Computed values

TASK on r2SCAN geometries gives Ge (Fd-3m) with Se on 1.56% of the Ge sites (6.8×10²⁰ cm⁻³) (periodic array of neutral dopants, at the undoped r2SCAN lattice, no spin-orbit coupling, conduction band edge taken at L) (remark: not checked against measurements; its carriers are neither clearly free nor bound) an energy shift on doping of the lowest component of the split conduction band minimum of -0.732 eV, a spectral weight of the lowest sublevel of the split CBM of 13 %, a dopant-induced shift of the second-lowest CBM sublevel of -0.030 eV and a spectral weight carried by the second-lowest level arising from the conduction-band-edge splitting of 74 %.

TASK on r2SCAN geometries predicts that CdTe (F-43m) with N on 6.25% of the Te sites (9.0×10²⁰ cm⁻³) (periodic array of neutral dopants, at the undoped r2SCAN+rVV10 lattice, no spin-orbit coupling) (remark: not checked against measurements) has an energy shift on doping of the lowest component of the split conduction band minimum of -0.400 eV, a spectral weight of the lowest sublevel of the split CBM of 83 %, a dopant-induced shift of the second-lowest CBM sublevel of 1.534 eV and a spectral weight carried by the second-lowest level arising from the conduction-band-edge splitting of 13 %.

r²SCAN gives MgZnO2, Pmc2₁ phase, with 6.25% of Mg replaced by Mo (1.3 × 10^21 cm^-3) (ordered alloy, periodic array of neutral dopants, at the undoped r2SCAN lattice, site symmetry 1, no spin-orbit coupling) (remark: not checked against measurements; another form is close in energy, and other methods may prefer it) a doping-induced shift of the lowest sublevel of the split conduction band edge (majority spin) of -0.205 eV, a spectral weight of the lowest majority-spin level of the split conduction band minimum of 78 %, a 2nd-lowest majority-spin CBM sublevel shift (doped minus undoped) of 0.238 eV and a spectral weight of the second-lowest level into which the conduction band edge splits, majority spin of 19 %.

LAK on r2SCAN geometries gives C-doped AlN (P63mc, 1.39% of Al sites substituted, 6.7×10²⁰ cm⁻³) (q = 0 dopants in a periodic supercell, undoped-host r2SCAN lattice parameters, site symmetry C_s, scalar-relativistic) (remark: not checked against measurements; another form is close in energy, and other methods may prefer it) a doping-induced shift of the lowest sublevel of the split conduction band edge (majority spin) of -0.194 eV, a spectral weight of the lowest majority-spin level of the split conduction band minimum of 74 %, a 2nd-lowest majority-spin CBM sublevel shift (doped minus undoped) of 0.396 eV and a spectral weight of the second-lowest level into which the conduction band edge splits, majority spin of 22 %.

LAK on r2SCAN geometries gives Sn-substituted InP (F-43m, P-site dopant fraction 6.25%, dopant concentration 1.2×10²¹ cm⁻³) (ordered neutral dopants, r2SCAN+rVV10 lattice parameters of the pristine host, spin-orbit coupling neglected) (remark: not checked against measurements; its carriers are neither clearly free nor bound) an energy shift on doping of the lowest component of the split conduction band minimum of 0.133 eV, a spectral weight of the lowest sublevel of the split CBM of 87 %, a dopant-induced shift of the second-lowest CBM sublevel of 0.851 eV and a spectral weight carried by the second-lowest level arising from the conduction-band-edge splitting of 8 %.

LAK on r2SCAN geometries predicts that AlN (P63mc) with Si on 6.25% of the Al sites (3.0×10²¹ cm⁻³) (periodic array of neutral dopants, at the undoped r2SCAN lattice, site symmetry 3m, no spin-orbit coupling) (remark: not checked against measurements; another form is close in energy, and other methods may prefer it; its carriers are neither clearly free nor bound; the conduction band edge is ill-defined) has an energy shift on doping of the lowest component of the split conduction band minimum of -0.848 eV, a spectral weight of the lowest sublevel of the split CBM of 35 %, a dopant-induced shift of the second-lowest CBM sublevel of 0.130 eV and a spectral weight carried by the second-lowest level arising from the conduction-band-edge splitting of 59 %.

r²SCAN predicts that GaAlAs2 (P-4m2) with Mg on 6.25% of the Ga sites (6.8×10²⁰ cm⁻³) (ordered alloy, periodic array of neutral dopants, at the undoped r2SCAN lattice, no spin-orbit coupling) (remark: not checked against measurements) has an energy shift on doping of the lowest component of the split conduction band minimum of 0.041 eV, a spectral weight of the lowest sublevel of the split CBM of 72 %, a dopant-induced shift of the second-lowest CBM sublevel of 0.264 eV, a spectral weight carried by the second-lowest level arising from the conduction-band-edge splitting of 12 %, a change in energy on doping of the third-lowest component of the split conduction band edge of 0.589 eV and a spectral weight of the third-lowest level of the split bottom of the conduction band of 9 %.

LAK on r2SCAN geometries gives InGaZnO4 (R3m) with [Pb_Zn] = 7.7×10²⁰ cm⁻³ (6.25% of all Zn sites) (gallium and zinc occupying different crystal layers, neutral dopant superlattice, r2SCAN cell parameters of the undoped host, site symmetry m (C_s), SOC excluded) (remark: not checked against measurements; the conduction band edge is ill-defined) an energy shift on doping of the lowest component of the split conduction band minimum of -0.939 eV, a spectral weight of the lowest sublevel of the split CBM of 32 %, a dopant-induced shift of the second-lowest CBM sublevel of 0.347 eV and a spectral weight carried by the second-lowest level arising from the conduction-band-edge splitting of 67 %.